We ran r2SCAN on Ca2IrZn (space group Amm2, No. 38) and found that its states at the Fermi level per eV per atom of its element (Ca 3d) is 0.24, its states at the Fermi level per eV per atom of its element (Ir 5d) is 0.39 and its states at the Fermi level per eV per atom of its element (Zn 3d) is 0.008. We ran r2SCAN on Au2Ga2Bi (space group I4/mmm, No. 139) and found that its width of hyperbolic range is 0.00 eV and its mean interband ε2 from 800 to 2500 nm is 57. When Mg3FeRh4 (space group Pmmm, No. 47) is calculated with r2SCAN (remark: metallic, and in good metals electrons carry most of the heat), the bulk over shear modulus is 1.88, the longitudinal sound speed is 5.59 km/s, the transverse sound speed is 3.12 km/s, the mean sound speed is 3.47 km/s, the Debye temperature is 425 K and the minimum lattice thermal conductivity is 1.1 W/(m K). When Sr2CuRhO6 (space group I4/m, No. 87) is calculated with r2SCAN, the absorption of a small sphere in water (400 to 700 nm) is 22 μm²/μm³ and the absorption of a small sphere in water (700 to 1350 nm) is 9.1 μm²/μm³. When FeHfBr6 (space group C2/c, No. 15) is calculated with HSE06, the calculated least direct gap is 3.46 eV and the calculated band gap with spin-orbit coupling is 3.42 eV. We ran r2SCAN+rVV10 on C12H17NO3S (space group P-1, No. 2) and found that its nearest neighbours (C–H) is 1.08 Å, its nearest neighbours (C–O) is 1.24 Å, its nearest neighbours (C–N) is 1.34 Å, its nearest neighbours (C–C) is 1.39 Å and its nearest neighbours (O–S) is 1.44 Å. We ran r2SCAN+U on CaLaTi2O6 (space group Pc, No. 7) and found that its electron effective mass is 1.10 m_e. We ran r2SCAN on La2MgZrO (space group P4/mmm, No. 123) and found that its states at the Fermi level per eV per atom of its element (La 5d) is 1.01, its states at the Fermi level per eV per atom of its element (La 4f) is 0.12, its states at the Fermi level per eV per atom of its element (Zr 4d) is 0.85 and its states at the Fermi level per eV per atom of its element (O 2p) is 0.024. We ran r2SCAN on Rb2Cd(SeO3)2 (space group R-3m, No. 166) and found that its electron mass (in the ab plane) is 0.56 m_e and its electron mass (along c) is 1.7 m_e. When ScTi (space group Pbcm, No. 57) is calculated with r2SCAN, the plasma frequency is 0.56 eV, the rms Fermi velocity is 1.26 ×10⁵ m/s, the resistivity times mean free path is 223 ×10⁻¹⁶ Ω m², the lowest plasma frequency is 0.51 eV, the highest plasma frequency is 0.63 eV and the resistivity times mean free path along best axis is 196 ×10⁻¹⁶ Ω m². We ran r2SCAN on the 237Np Mössbauer effect in ordered K0.5Na0.5NpBr4 (space group P-1, No. 2) and found that its isomer shift against NpAl2 (Np) is 30 mm/s. We ran r2SCAN on Sc3Co5B2 (space group P4/mbm) and found that its resistivity times mean free path along worst axis is 40.5 ×10⁻¹⁶ Ω m² and its spin polarisation of current is 6 %. When La2Zn3Ga5 (space group P-4m2, No. 115) is calculated with r2SCAN, the width of hyperbolic range is 0.00 eV and the mean interband ε2 from 800 to 2500 nm is 47. We ran r2SCAN on Ba2PbCeO6 (space group R-3) and found that its field gradient Vzz (Ba) is 5.32 ×10²¹ V/m², its field gradient's asymmetry (Ba) is 0.00, its quadrupole coupling size (Ba) is 30.4 MHz, its highest NQR line (Ba) is 15.2 MHz, its field gradient Vzz (Pb) is 1.64 ×10²¹ V/m² and its field gradient's asymmetry (Pb) is 0.00. We ran HSE06 on Ag2(NH3)4SO4 (space group P-42_1c, No. 114) and found that its calculated band gap is 4.24 eV. We ran r2SCAN+rVV10 on C14H12CdN4OS2 (space group C2/c) and found that its nearest neighbours (Cd–N) is 2.30 Å. We ran r2SCAN on Zr3NiIrPtAl3 (space group P-6) and found that its electrons per atom (filled shells, Zr 4d) is 3.0, its band centre from the Fermi level (filled shells, Zr 4d) is -2.70 eV, its electrons per atom (filled shells, Ni 3d) is 8.9, its band centre from the Fermi level (filled shells, Ni 3d) is -2.28 eV, its electrons per atom (filled shells, Ir 5d) is 8.0 and its band centre from the Fermi level (filled shells, Ir 5d) is -3.36 eV. When CuAu-ordered CuAlSe2 is calculated with r2SCAN+rVV10, the electrons per atom (filled shells, Cu 3d) is 9.7, the band centre from the valence band top (filled shells, Cu 3d) is -2.44 eV, the electrons per atom (filled shells, Al 3p) is 1.8, the electrons per atom (filled shells, Se 4p) is 4.6 and the band centre from the valence band top (filled shells, Se 4p) is -3.49 eV. When ZrGa2Al3 (space group C2/c, No. 15) is calculated with r2SCAN, the unscreened plasma energy of free electrons is 4.36 eV, the least unscreened plasma energy over polarisations is 3.81 eV, the lowest plasmon is 15.44 eV, the sunlight absorbed by an opaque piece is 35 %, the daylight through a 10 nm film is 12 % and the width of hyperbolic range is 0.00 eV. We ran r2SCAN on PmTb4N5 (space group I4/m, No. 87) and found that its volume is 15.3 Å³/atom. We ran r2SCAN shifted to the HSE06 gap on Rb3NaPu2O9 (space group P-3m1, No. 164) and found that its refractive index at 589 nm (across c) is 2.34 and its refractive index at 589 nm (along c) is 2.35. We ran r2SCAN on BiHfIrO6 (space group P-31c, No. 163) and found that its states at Fermi level with spin-orbit coupling is 0.21 per eV per atom. When Sr2PdZn6 (space group P-3m1) is calculated with r2SCAN, the states at the Fermi level per eV per atom of its element (Sr 4d) is 0.67, the states at the Fermi level per eV per atom of its element (Pd 4d) is 0.17 and the states at the Fermi level per eV per atom of its element (Zn 3d) is 0.007. We ran r2SCAN+rVV10 shifted to the HSE06 gap on Cs2ReBr4Cl2 (space group C2/m) and found that its refractive index at 589 nm (at 34° from a) is 1.96, its refractive index at 589 nm (at 34° from c) is 2.04 and its refractive index at 589 nm (at 8° from b) is 2.07. We ran r2SCAN shifted to the HSE06 gap on CaGd2O4 (space group Pnma, No. 62) and found that its onset of direct absorption at 1 per μm is 5.26 eV, its calculated onset above band gap is 0.26 eV, its onset of direct absorption at 10 per μm is 5.75 eV, its direct absorption at 589 nm is 0.00 per μm and its efficiency of an ideal solar cell 0.5 μm thick by direct absorption is 0.0 %. When BaCu2In (space group R-3m) is calculated with r2SCAN, the mean Bader basin volume (Ba) is 31.5 Å³, the mean Bader basin volume (Cu) is 20.2 Å³ and the mean Bader basin volume (In) is 28.7 Å³. We ran r2SCAN on Ba4AlSi3 (space group Pmm2, No. 25) and found that its states at the Fermi level is 0.31 per eV per atom. When Hf2ZrAlN (space group Cmcm, No. 63) is calculated with r2SCAN, the electrons per atom (filled shells, N 2p) is 4.1 and the band centre from the Fermi level (filled shells, N 2p) is -5.14 eV. We ran r2SCAN on BaPt4As6 (space group C2/c) and found that its hole mass (along b) is 0.36 m_e, its hole mass (at 23° from [10−1]) is 0.37 m_e and its hole mass (at 4° from [101]) is 0.55 m_e. We ran r2SCAN on Y2CuAu3Si4 (space group P-4m2, No. 115) and found that its states at the Fermi level is 0.25 per eV per atom. We ran r2SCAN on NaAgSe (space group P4/nmm, No. 129) and found that its electron density of states mass is 0.13 m_e, its effective density of conduction states at 300 K is 1.1e+18 per cm³, its distance to the next conduction band is 2.95 eV, its hole mass is 0.67 m_e, its hole density of states mass is 2.0 m_e and its effective density of valence states at 300 K is 6.9e+19 per cm³. When Sc2ZrZn2 (space group Cmcm) is calculated with r2SCAN, the mean Bader charge (Sc) is 1.22 e, the mean Bader charge (Zr) is 0.42 e and the mean Bader charge (Zn) is -1.43 e.